DFT results

KNaSe₃ [Cmc2₁]; the RPA on a reaction (on r2SCAN's orbitals); energy to give off solid Se by the RPA -0.14 eV per Se atom
ordered ZnSe₀.₇₅S₀.₂₅ [R3m]; the RPA on a reaction (on r2SCAN's orbitals); energy to give off solid Se by the RPA 1.77 eV per Se atom
AgGaSeS [Cc]; the RPA on a reaction (on r2SCAN's orbitals); energy to give off solid Se by the RPA 0.76 eV per Se atom